Computed values

## C3H18N3Na3O9S3 (space group R-3)
r2SCAN+rVV10 shifted to the HSE06 gap results
refractive index at 589 nm (across c): 1.79
refractive index at 589 nm (along c): 1.57

## O3 Sn1 Sr1 (space group C2/c)
r2SCAN shifted to the HSE06 gap results
refractive index at 589 nm (along a): 1.85
refractive index at 589 nm (along b): 1.87
refractive index at 589 nm (perpendicular to the ab plane): 1.88

## Bi1 Ca1 O6 Sr1 Y1 (space group P-1)
r2SCAN shifted to the HSE06 gap results
refractive index at 589 nm (nearly perpendicular to the ab plane): 2.02
refractive index at 589 nm (at 45° from a): 2.03
refractive index at 589 nm (another way at 45° from a): 2.05

## LaMnGeO5 (space group P-1)
r2SCAN+U shifted to the HSE06 gap results
refractive index at 589 nm (at 33° from a): 1.94
refractive index at 589 nm (at 16° from b): 2.02
refractive index at 589 nm (at 4° from c): 2.14

## Bi2 Cs2 Hf1 (space group Ibam)
r2SCAN+rVV10 shifted to the HSE06 gap results
refractive index at 589 nm (along a): 2.62
refractive index at 589 nm (along b): 2.70
refractive index at 589 nm (along c): 3.35

## Bi4 S7 Sn1 (space group Cm)
r2SCAN+rVV10 shifted to the HSE06 gap results
refractive index at 589 nm (nearly perpendicular to the ab plane): 4.13
refractive index at 589 nm (along b): 4.98
refractive index at 589 nm (at 6° from a): 4.98

## Ba2 Nb1 O6 Pu1 (space group C2/m)
r2SCAN shifted to the HSE06 gap results
refractive index at 589 nm (along b): 2.51
refractive index at 589 nm (nearly perpendicular to the bc plane): 2.52
refractive index at 589 nm (at 5° from c): 3.03

## Ac2CrTeO8 (space group P-1)
r2SCAN shifted to the HSE06 gap results
refractive index at 589 nm (at 11° from a): 1.95
refractive index at 589 nm (nearly perpendicular to the ac plane): 2.05
refractive index at 589 nm (at 32° from c): 2.23

## Cs3 P5 S18 Zr2 (space group Cc)
r2SCAN+rVV10 shifted to the HSE06 gap results
refractive index at 589 nm (perpendicular to the bc plane): 2.25
refractive index at 589 nm (along b): 2.26
refractive index at 589 nm (along c): 2.40

## Ba1 F4 Mn1 (space group I4/mcm)
r2SCAN+U shifted to the HSE06 gap results
refractive index at 589 nm (across c): 1.51
refractive index at 589 nm (along c): 1.52
experimental value: Ba1 F4 Mn1 (Cmc21): refractive index 1.489 (least principal value), refractive index 1.502 (middle principal value)

## Ca1 Cu1 S1 Sc1 Te2 (space group Cmcm)
r2SCAN shifted to the HSE06 gap results
refractive index at 589 nm (along a): 3.29
refractive index at 589 nm (along b): 3.55
refractive index at 589 nm (along c): 3.44

## Ac2 Cs3 Pr1 Te6 (space group C2/m)
r2SCAN+rVV10 shifted to the HSE06 gap results
refractive index at 589 nm (perpendicular to the ab plane): 2.48
refractive index at 589 nm (along b): 2.65
refractive index at 589 nm (along a): 2.65

## Ac1 O6 Te1 Tl1 (space group P-31c)
r2SCAN shifted to the HSE06 gap results
refractive index at 589 nm (across c): 1.99
refractive index at 589 nm (along c): 1.92

## Cu2 O12 S3 (space group C2/c)
r2SCAN shifted to the HSE06 gap results
refractive index at 589 nm (at 27° from c): 2.35
refractive index at 589 nm (along b): 4.41
refractive index at 589 nm (at 62° from a): 4.65

## Ac1 Cs3 O3 (space group Imma)
r2SCAN+rVV10 shifted to the HSE06 gap results
refractive index at 589 nm (along a): 1.96
refractive index at 589 nm (along b): 1.93
refractive index at 589 nm (along c): 1.95

## BiSeAt (space group P3m1)
r2SCAN+rVV10 shifted to the HSE06 gap results
refractive index at 589 nm (across c): 4.79
refractive index at 589 nm (along c): 4.05

## In2 Se4 Sn1 U1 (space group P2/m)
r2SCAN+rVV10 shifted to the HSE06 gap results
refractive index at 589 nm (at 42° from a): 4.05
refractive index at 589 nm (at 24° from c): 4.26
refractive index at 589 nm (along b): 5.23

## As4 At1 Fr1 O6 (space group P6/mmm)
r2SCAN+rVV10 shifted to the HSE06 gap results
refractive index at 589 nm (across c): 2.26
refractive index at 589 nm (along c): 2.07

## Rb2 Tb1 Te4 Tm1 (space group P2/m)
r2SCAN+rVV10 shifted to the HSE06 gap results
refractive index at 589 nm (perpendicular to the ab plane): 2.58
refractive index at 589 nm (along a): 2.85
refractive index at 589 nm (along b): 2.85

## Al1 Ca3 N3 (space group P6_3/m)
r2SCAN shifted to the HSE06 gap results
refractive index at 589 nm (across c): 2.70
refractive index at 589 nm (along c): 2.36

## LiCaWF8 (space group I-4)
r2SCAN+U shifted to the HSE06 gap results
refractive index at 589 nm (across c): 1.58
refractive index at 589 nm (along c): 1.63

## Hf1 O4 Zr1 (space group P-1)
r2SCAN shifted to the HSE06 gap results
refractive index at 589 nm (at 9° from c): 2.08
refractive index at 589 nm (at 7° from b): 2.15
refractive index at 589 nm (at 20° from a): 2.16

## C22H18CoN2O10 (space group P-1)
r2SCAN+rVV10 shifted to the HSE06 gap results
refractive index at 589 nm (at 15° from a): 1.60
refractive index at 589 nm (at 52° from c): 1.89
refractive index at 589 nm (at 35° from b): 2.18

## Ca5 Cu1 O6 (space group C2/m)
r2SCAN shifted to the HSE06 gap results
refractive index at 589 nm (along b): 1.89
refractive index at 589 nm (at 51° from a): 1.90
refractive index at 589 nm (at 34° from c): 1.93

## Cl6 Na1 Y1 Zn1 (space group P-31c)
r2SCAN+rVV10 shifted to the HSE06 gap results
refractive index at 589 nm (across c): 1.79
refractive index at 589 nm (along c): 1.76

## O7 P4 Se1 (space group P-1)
r2SCAN+rVV10 shifted to the HSE06 gap results
refractive index at 589 nm (at 42° from a): 1.74
refractive index at 589 nm (at 31° from b): 1.82
refractive index at 589 nm (at 23° from c): 2.00

## Li2 Na1 Np3 S6 (space group C2/m)
r2SCAN shifted to the HSE06 gap results
refractive index at 589 nm (along b): 2.98
refractive index at 589 nm (at 37° from c): 2.81
refractive index at 589 nm (at 26° from a): 2.51

## Ga1 K1 Na4 O4 (space group Pbca)
r2SCAN shifted to the HSE06 gap results
refractive index at 589 nm (along a): 1.67
refractive index at 589 nm (along b): 1.66
refractive index at 589 nm (along c): 1.68

## Mg1 O4 V2 (space group P1)
r2SCAN+U shifted to the HSE06 gap results
refractive index at 589 nm (at 50° from a): 2.13
refractive index at 589 nm (at 30° from c): 2.16
refractive index at 589 nm (at 34° from b): 2.23

## F6 Ir1 Rb1 (space group P-1)
r2SCAN shifted to the HSE06 gap results
refractive index at 589 nm (along a): 0.59
refractive index at 589 nm (at 45° from c): 1.58
refractive index at 589 nm (at 37° from b): 1.68

## Bi2 Rb4 Zn1 (space group R-3m)
r2SCAN+rVV10 shifted to the HSE06 gap results
refractive index at 589 nm (across c): 2.61
refractive index at 589 nm (along c): 4.18

## Co1 Cs4 O5 Rb2 Zn1 (space group Cm)
r2SCAN+U shifted to the HSE06 gap results
refractive index at 589 nm (at 40° from c): 1.87
refractive index at 589 nm (along b): 1.91
refractive index at 589 nm (at 43° from a): 1.94